Computed values

We ran r2SCAN+rVV10 on an unsupported 5-cation-layer (111) slab cleaved from ferroelectric o-HfO2 (Pca21) (polar axis ∥ c, double-sided H2O adsorption at 2 per 45 Å² per face) (remark: not checked against measurements) and found that its mean metal–OH distance for OH bonded to 2 metal atoms at the positive polar face is 2.14 Å, its average Bader charge of OH coordinated to 2 cations on the positively polarized surface is -0.67 e, its mean metal–OH distance for OH bonded to 3 metal atoms at the positive polar face is 2.30 Å and its average Bader charge of OH coordinated to 3 cations on the positively polarized surface is -0.69 e.
We ran r2SCAN+rVV10 on an unsupported 3-cation-layer (111) slab cleaved from ferroelectric o-ZrO2 (Pca21) (polar axis ∥ c, double-sided H2O adsorption at 4 per 46 Å² per face) (remark: not checked against measurements) and found that its mean metal–OH distance for OH bonded to 2 metal atoms at the positive polar face is 2.22 Å, its average Bader charge of OH coordinated to 2 cations on the positively polarized surface is -0.71 e, its mean metal–OH distance for OH bonded to 3 metal atoms at the positive polar face is 2.31 Å, its average Bader charge of OH coordinated to 3 cations on the positively polarized surface is -0.71 e, its d_avg(H2O–cation) for 1-coordinate H2O at the positive polar surface is 2.40 Å and its avg. Bader partial charge of H2O (bound to 1 cation, positive polar surface) is -0.02 e.
We ran r2SCAN+rVV10 on a free-standing (100) slab of monoclinic (P21/c) Hf0.5Zr0.5O2 with 6 cation layers (Hf/Zr alternating plane by plane, after adsorption of 1 HCl per side per 27 Å² cell) (remark: not checked against measurements; sensitive to the arrangement of H) and found that its ⟨d(OH–cation)⟩ for OH shared by 2 cations (higher-vacuum-level surface) is 2.08 Å and its avg. Bader charge of 2-fold cation-coordinated OH on the slab face with higher E_vac is -0.65 e.